Calculations on C12H10CoN8 in P-1 with r2SCAN+rVV10 yield an electrons per atom (filled shells, H 1s) of 0.6 and a band centre from the valence band top (filled shells, H 1s) of -6.64 eV.
With r2SCAN meta-GGA, we obtain for YRu2SiP in No. 107 an electrons per atom (filled shells, Y 4d) of 2.0, a band centre from the Fermi level (filled shells, Y 4d) of -2.97 eV, an electrons per atom (filled shells, Ru 4d) of 7.4, a band centre from the Fermi level (filled shells, Ru 4d) of -2.85 eV, an electrons per atom (filled shells, Si 3p) of 2.7 and a band centre from the Fermi level (filled shells, Si 3p) of -4.04 eV.
With r2SCAN+U, we obtain for Ni2TeO6 in P42/mnm an electrons per atom (filled shells, Ni 3d) of 8.0, a band centre from the Fermi level (filled shells, Ni 3d) of -3.40 eV, an electrons per atom (filled shells, Te 5s) of 0.7, a band centre from the Fermi level (filled shells, Te 5s) of -10.21 eV, an electrons per atom (filled shells, Te 5p) of 1.2 and a band centre from the Fermi level (filled shells, Te 5p) of -6.00 eV.
With r2SCAN+rVV10, we obtain for C10H6Cl2N2O2 in P21/c an electrons per atom (filled shells, N 2p) of 3.6, a band centre from the valence band top (filled shells, N 2p) of -3.85 eV, an electrons per atom (filled shells, Cl 3p) of 5.1 and a band centre from the valence band top (filled shells, Cl 3p) of -2.80 eV.
With r2SCAN meta-GGA, we obtain for Y12Ni6Sb in No. 204 an electrons per atom (filled shells, Sb 5p) of 4.0 and a band centre from the Fermi level (filled shells, Sb 5p) of -3.10 eV.
Calculations on K2NaCu2Br6 in No. 12 with r2SCAN+U+rVV10 yield an electrons per atom (filled shells, K 3p) of 6.0, a band centre from the Fermi level (filled shells, K 3p) of -12.87 eV, an electrons per atom (filled shells, Cu 3d) of 9.7, a band centre from the Fermi level (filled shells, Cu 3d) of -2.68 eV, an electrons per atom (filled shells, Br 4p) of 5.6 and a band centre from the Fermi level (filled shells, Br 4p) of -2.15 eV.
With r2SCAN+rVV10, we obtain for Rb2SeS3 in C2/c an electrons per atom (filled shells, Rb 4p) of 6.0, a band centre from the valence band top (filled shells, Rb 4p) of -10.83 eV, an electrons per atom (filled shells, Se 4p) of 4.0, a band centre from the valence band top (filled shells, Se 4p) of -3.51 eV, an electrons per atom (filled shells, S 3p) of 4.6 and a band centre from the valence band top (filled shells, S 3p) of -2.67 eV.
With r2SCAN+rVV10, we obtain for Ca6NiAs2 in No. 189 an electrons per atom (filled shells, Ni 3d) of 9.1, a band centre from the Fermi level (filled shells, Ni 3d) of -1.35 eV, an electrons per atom (filled shells, As 4s) of 1.8, a band centre from the Fermi level (filled shells, As 4s) of -10.70 eV, an electrons per atom (filled shells, As 4p) of 5.0 and a band centre from the Fermi level (filled shells, As 4p) of -2.67 eV.
Calculations on C14H8Cl2N2O in No. 2 with r2SCAN+rVV10 yield an electrons per atom (filled shells, C 2p) of 2.7, a band centre from the valence band top (filled shells, C 2p) of -4.69 eV, an electrons per atom (filled shells, H 1s) of 0.7, a band centre from the valence band top (filled shells, H 1s) of -5.52 eV, an electrons per atom (filled shells, O 2p) of 4.1 and a band centre from the valence band top (filled shells, O 2p) of -5.52 eV.
Calculations on TiAgSn in P63/mmc with r2SCAN meta-GGA yield an electrons per atom (filled shells, Sn 5p) of 3.3 and a band centre from the Fermi level (filled shells, Sn 5p) of -3.46 eV.
Calculations on Mg2Pt5CuB2 in No. 127 with r2SCAN meta-GGA yield an electrons per atom (filled shells, Pt 5d) of 9.0, a band centre from the Fermi level (filled shells, Pt 5d) of -4.28 eV, an electrons per atom (filled shells, Cu 3d) of 9.7, a band centre from the Fermi level (filled shells, Cu 3d) of -2.81 eV, an electrons per atom (filled shells, B 2p) of 2.7 and a band centre from the Fermi level (filled shells, B 2p) of -5.52 eV.
With r2SCAN meta-GGA, we obtain for Ta4CrMn3 in P4/mmm an electrons per atom (filled shells, Ta 5d) of 4.0, a band centre from the Fermi level (filled shells, Ta 5d) of -2.65 eV, an electrons per atom (filled shells, Cr 3d) of 5.2, a band centre from the Fermi level (filled shells, Cr 3d) of -1.69 eV, an electrons per atom (filled shells, Mn 3d) of 6.0 and a band centre from the Fermi level (filled shells, Mn 3d) of -1.84 eV.
Calculations on ordered FeTe0.75Se0.25 in No. 44 with r2SCAN+rVV10 yield an electrons per atom (filled shells, Se 4p) of 4.7 and a band centre from the Fermi level (filled shells, Se 4p) of -4.10 eV.
With r2SCAN meta-GGA, we obtain for Ba4GaSn in No. 2 an electrons per atom (filled shells, Sn 5s) of 1.7, a band centre from the Fermi level (filled shells, Sn 5s) of -6.51 eV, an electrons per atom (filled shells, Sn 5p) of 4.3 and a band centre from the Fermi level (filled shells, Sn 5p) of -1.14 eV.
Calculations on K3NaSn3Se8 in No. 125 with r2SCAN+rVV10 yield an electrons per atom (filled shells, K 3p) of 6.0, a band centre from the valence band top (filled shells, K 3p) of -12.99 eV, an electrons per atom (filled shells, Sn 5s) of 1.3, a band centre from the valence band top (filled shells, Sn 5s) of -7.47 eV, an electrons per atom (filled shells, Sn 5p) of 2.1 and an electrons per atom (filled shells, Se 4p) of 4.7.
Calculations on La3Co4Al4 in No. 217 with r2SCAN meta-GGA yield an electrons per atom (filled shells, Al 3p) of 2.2 and a band centre from the Fermi level (filled shells, Al 3p) of -2.14 eV.